First-principles data

formula, space group, case, experimental value, functional, remark, heat of formation [eV atom⁻¹]
monoclinic P2S, P21/m, -, P4S2 (phase not stated): formation enthalpy -104 kJ/mol (298 K), HSE06+D3(BJ), doubtful: it includes the strain energy of another functional's geometry, -0.11
trigonal ordered Li3Sb0.5As0.5, P-3m1, "(2,2) superlattice", -, DFT (PBEsol), -, -0.66
trigonal SrZn2As2, P-3m1, -, -, r2SCAN meta-GGA, -, -0.82
LaEuPo2, P4/mmm, -, -, DFT (PBEsol), -, -1.33
NiPtGe, F-43m, -, -, vdW-DF-cx, doubtful: it includes the strain energy of another functional's geometry, -0.16
tetragonal CuPd5As, P4/mmm, -, -, SevenNet-0 (machine-learned potential), -, -0.26
AgCuSn, Imm2, -, -, DFT (PBEsol), -, 0.07
tetragonal Sc3CoIrSn, I4/mmm, -, -, r2SCAN meta-GGA, doubtful: it relaxed to a cell whose proportions differ from the given one's by over 8%, -0.72
monoclinic Sb2STeSe, P2/m, -, -, DFT-LDA, doubtful: it includes the strain energy of another functional's geometry, -0.24
Ti2GaC, R3m, -, -, vdW-DF2, -, -0.69
hexagonal CsCdP, P63/mmc, -, -, vdW-DF, -, -0.51
tetragonal RuIrGa2, P4/mmm, -, -, RPA@r2SCAN, -, -0.45
trigonal LiSrCuF6, P312, -, -, r2SCAN+D4, -, -2.91
SrAs2Sc2O7, R32, -, -, DFT (PBEsol), -, -2.46
Nb2S3O, Pm, -, -, r2SCAN meta-GGA, doubtful: it includes the strain energy of another functional's geometry, -1.52
monoclinic AgAu2Cu2, C2/m, -, -, rev-vdW-DF2, doubtful: it includes the strain energy of another functional's geometry, -0.01